First-principles data

dissociation of an isolated CoOCl2 molecule into CoCl2 and O⁻ upon capture of a free electron by r2SCAN-D4//ωB97X-D3(BJ) (remark: not checked against measurements) → thermochemical onset at 0 K 1.39 eV
amorphous In-Ga oxide (In:Ga = 1:1), O atom (neighbours Ga at 1.83 Å (which has 4 O), In at 2.05 Å (5 O), In at 2.19 Å (6 O); 2.9 Å from the defect) at an O vacancy (charge 0; the missing O was bonded to 3 In; nearest metals In at 1.7 Å, In at 1.9 Å, In at 2.6 Å, Ga at 3.4 Å and Ga at 3.5 Å) by LAK ΔSCF on r2SCAN geometries (remark: not checked against measurements; a learned potential made the glass) → O 1s core-level binding energy shift relative to the O average in the defect-free film -0.22 eV
a-In-Ga-O (cation ratio In:Ga = 2:1), In atom (neighbours O at 2.06, 2.12 and 2.12 Å; nearest metal In at 3.26 Å; 3.37 Å from the defect) with the most spin in its sphere at an O vacancy holding one H (charge 0; as H on metal; the missing O was bonded to 2 In and 1 Ga; nearest metals Ga at 1.9 Å, In at 2.2 Å, In at 2.3 Å, In at 3.4 Å and In at 3.5 Å) by r2SCAN (remark: a learned potential made the glass; this form is never the stable one in HSE06) → s-orbital spin population in the atom's PAW sphere 0.168 electrons, p-projected spin density integrated over the atomic PAW sphere 0.095 electrons, local d spin magnetization in the PAW sphere 0.004 electrons
a-InGaZnO4, O atom (bonded to 2 In, 1 Ga and 1 Zn; 3.01 Å from the defect) at an O vacancy (charge 0; the missing O was bonded to 3 In; nearest metals In at 1.7 Å, In at 1.8 Å, In at 2.1 Å, Zn at 3.1 Å and In at 3.2 Å) by LAK on r2SCAN geometries (remark: such values missed their lab check; a learned potential made the glass) → NQCC C_Q for ¹⁷O 2.48 MHz
breakup of surface-bound SiF3I into surface-bound SiF2I and F fragments on (021)-oriented, Si-terminated C49 TiSi2 (crystal axes chosen so that a < c < b) by harmonic transition-state theory on RPBE//rev-vdW-DF2 (remark: the path may rise further; only an estimate, as no saddle converged; the reactant is unbound in this method, so this means little) → log10 of the forward rate coefficient in s⁻¹ at 200 °C 6.4, log10 of the forward rate coefficient in s⁻¹ at 300 °C 7.4, log10 of the forward rate coefficient in s⁻¹ at 400 °C 8.1
methylated amorphous SiO2 (a model of SiOCH), with 2.8 Si-CH3 and 1.4 OH per nm², reaction O-H* + SiMe2(tBu)(NMe2) → O-SiMe2(tBu)* + HNMe2 (SiMe2(tBu)(NMe2) = (tert-butyl)(dimethylamino)dimethylsilane), 1.45 nm² cell by HSE06-D3(BJ)//r2SCAN+rVV10 (remark: not checked against measurements; one patch of a glass that a learned potential made; the slab may have a lower form) → energy change of reaction from isolated reactants to adsorbed products -1.58 eV, ΔE_r for non-interacting reactants going to non-interacting products -1.13 eV, energy cost of desorbing the volatile by-product 0.45 eV
Ruddlesden-Popper Sr2TiO4, (001) film at -1% biaxial strain, space group I4/mmm, the ideal Ruddlesden-Popper cell's axes a ≤ b by PBEsol (remark: the same calculation in r2SCAN+rVV10 missed its lab check; r2SCAN+rVV10 missed a lab check of how strain shifts anatase's soft mode) → frequency of the soft mode polarized along a 149 1/cm, soft-mode frequency along the b axis 149 1/cm, soft-mode frequency along the c axis 211 1/cm, soft-mode fraction of the ionic dielectric tensor component ε_ion,aa 0.62, relative contribution of the soft mode to the lattice dielectric constant along b 0.62, relative contribution of the soft mode to the lattice dielectric constant along c 0.33
sp²-bonded amorphous BN, one He atom, at rest in the lowest-energy site of one cell, centered 2.9 Å from the nearest atom of the pristine glass, shortest contact He–B 2.90 Å by r2SCAN+rVV10 (remark: the glass is a bond-switching model) → net Bader charge of the helium atom -0.02 e, maximum displacement magnitude among the glass matrix atoms 0.02 Å, host strain energy 0.00 eV